DFT results

[HSE06 with spin-orbit coupling where it matters, at 300 K] SnGeO3 in R-3: hole density-of-states effective mass (HSE06) = 0.63 m_e
[HSE06] chalcopyrite CuAlSe2 in I-42d: hole density-of-states effective mass (HSE06) = 0.71 m_e, conduction-band DOS effective mass from HSE06 = 0.16 m_e, hole Fermi surface complexity factor (HSE06) = 0.9, HSE06 hole effective mass along the lightest direction = 0.58 m_e, largest principal hole effective mass (HSE06) = 0.92 m_e, minimum vertical separation between the two highest valence bands near the VBM (HSE06) = 0.10 eV